Q: What does GLLB-SC give for tetragonal MgTl2SiTe4 (I-42m) (uniaxial strain ε = +1.5% along [100])?
A: The calculated band gap is 1.6 eV.

Q: What does PET-OMat-S (machine-learned potential) give for rhombohedral Mg2Zn5STe6 (R3m)?
A: The softest optical mode frequency at q = 0 (negative if unstable) is 20.48 cm^-1.